Calculated properties

| compound | symmetry | case | functional | remark | result |
|---|---|---|---|---|---|
| rhombohedral Sr$_{4}$HgPb$_{2}$ | R$\bar{3}$m, no. 166 | - | r2SCAN+rVV10 | doubtful: the gap is so narrow that the bands may be inverted | electron effective mass 0.38 m₀ |
| cubic TiW$_{7}$ | Im$\bar{3}$m, no. 229 | - | vdW-DF-cx | - | DOS near E$_{F}$ (about ±0.4 eV) 0.450 states/eV per atom |
| Zr4ZnO2 | P21/m | neutral Zr vacancy (3-fold site), 28-atom cell | DFT (PBEsol) | - | DOS near E$_{F}$ (about ±0.4 eV) 0.475 states/eV per atom |
| alpha-Sn | - | substitutional Re impurity, on 1 of 32 sublattice sites | SCAN | doubtful: it includes the strain energy of another functional's geometry | substitution energy E$_{sub}$ 3.64 eV |
| triclinic BaV$_{2}$F$_{12}$ | P1, no. 1 | 2D sheet, 2-layer slab | r2SCAN+rVV10 | - | computed VBM–CBM gap 3.49 eV |
| hexagonal Ni$_{2}$Ge | P6$_{3}$/mmc, no. 194 | - | DFT-LDA | - | DOS near E$_{F}$ (about ±0.4 eV) 0.575 states/eV per atom |
| tetragonal LaPd$_{6}$Te$_{2}$ | I4mm, no. 107 | (100) surface, 8.2 Å thick film | r2SCAN+SOC | - | vacuum work function 4.17 eV |
| CaCdPH | P63mc | neutral H vacancy, 32-atom cell, from the pure elements | DFT (PBEsol) | - | formation energy E$_{f}$ 0.77 eV |
| Ga2Si2O7 | C2/m | - | hybrid DFT (HSE06) | - | unit-cell parameter a 6.262 Å; b 8.088 Å; c lattice constant 4.669 Å; density 4.473 g cm⁻³; mean NN distance 1.673 Å; angle between the a and c axes of the conventional cell 105.0 ° |
| tetragonal KTlSe$_{2}$ | I4/mcm, no. 140 | neutral Ne interstitial defect, simulation box of 32 atoms | hybrid DFT (HSE06) | - | computed width of the largest electronic gap close to E$_{F}$ 1.834 eV; computed energy gap between occupied and unoccupied states 1.834 eV |
| monoclinic Zr$_{2}$TaS$_{6}$ | C2/m, no. 12 | - | vdW-DF-C09 | doubtful: it includes the strain energy of another functional's geometry | formation energy -1.61 eV/atom |
| PdZrMoSe6 | Cm | neutral Se vacancy (site 5 of 6), 27-atom cell | r2SCAN+rVV10 | - | mean outward NN displacement Δr around the defect 0.077 Å; largest displacement of a host atom 0.197 Å |